When the (20-21) symmetric tilt boundary about the [1-210] axis in hexagonal close-packed Re is calculated with DFT-PBEsol (remark: the same calculation in r2SCAN missed its lab check), the interfacial energy of the grain boundary is 1.018 J/m2.
We ran DFT-r2SCAN on the (33-65)[1-100] symmetric tilt grain boundary in hcp Ru (remark: this method missed its lab check) and found that its specific grain boundary energy is 1.898 J/m2 and its areal excess volume is 0.26 Å.
We ran DFT-r2SCAN on the (30-32)-twin boundary in WC-prototype MoP (remark: not checked against measurements) and found that its interfacial energy of the grain boundary is 1.660 J/m2 and its volume expansion per unit grain boundary area is 0.50 Å.
When the Σ49 (9-14)[11-2] symmetric tilt grain boundary in fcc Ir is calculated with DFT-r2SCAN (remark: this method missed its lab check), the specific grain boundary energy is 1.928 J/m2 and the areal excess volume is 0.42 Å.
We ran DFT-PBEsol on the Σ11 [1-10] asymmetric tilt boundary with (77-1)/(-5-57) boundary planes in FCC Cu (remark: the same calculation in r2SCAN missed its lab check; a lower structure may exist; may depend on the cell's size) and found that its interfacial energy of the grain boundary is 0.766 J/m2.
When the Σ9 (221)[1-10] symmetric tilt grain boundary in fluorite CoSi2 is calculated with DFT-r2SCAN (remark: not checked against measurements), the specific grain boundary energy is 0.974 J/m2 and the areal excess volume is 0.09 Å.
When the Σ13 (320)[001] symmetric tilt grain boundary in β-Sn is calculated with DFT-PBEsol (remark: the same calculation in r2SCAN missed its lab check; may depend on the cell's size), the interfacial energy of the grain boundary is 0.245 J/m2.
When the Σ3 (110) twist grain boundary in bcc Nb is calculated with DFT-r2SCAN (remark: this method missed its lab check), the specific grain boundary energy is 0.251 J/m2 and the areal excess volume is 0.04 Å.
We ran RPBE on the asymmetric 40.5° grain boundary (5 -14 3)/(-5 -13 6) (Σ23) in fcc Ag (remark: not checked against measurements) and found that its specific grain boundary energy is 0.47 J/m2.
When the Σ13 (510)[001] symmetric tilt grain boundary in bcc W is calculated with DFT-r2SCAN (remark: this method missed its lab check), the specific grain boundary energy is 2.472 J/m2 and the areal excess volume is 0.27 Å.
When the asymmetric (0 0 -1)/(0 2 -3) GB with 42° misorientation in FeB-type TiSi is calculated with DFT-r2SCAN (remark: not checked against measurements), the specific grain boundary energy is 1.57 J/m2.
When Rh (fcc) Σ=3 symmetric tilt GB, GB plane (112), rotation axis [1-10] is calculated with DFT-PBEsol (remark: the same calculation in r2SCAN missed its lab check), the interfacial energy of the grain boundary is 1.089 J/m2.